DFT results

compound	symmetry	functional	result
cubic TaNb2	Fd-3m, No. 227	TPSS	density of states within about 0.4 eV of the Fermi energy 0.933 states/eV per atom
trigonal Ni9GaGe2	P-3m1, No. 164	LDA	density of states within about 0.4 eV of the Fermi energy 0.935 states/eV per atom; max. atomic spin moment ms 0.000 μ_B